Simulation summary

formula & case & functional & remark & shortest Al-Si distance from the solute [Å] & shortest Al-Ta distance from the solute [Å] & shortest Al-W distance from the solute [Å] & Bader charge of the Al solute [e] & Voronoi volume of the Al solute [Å³] \\
\hline
Al on the W site at the coincidence interface between tetragonal WSi$_2$(110) and Ta-terminated TaN(0001) in the WC structure & most stable solute position, Γ = 1/0.71 atoms/nm², 4:9 interface supercell, twisted by 0.2°, TaN lattice strained 3.1% and 2.3% & r2SCAN & an idealized interface, with no sites tried inside the TaN & 2.42 & 2.69 & 2.93 & 1.51 & 14.4 \\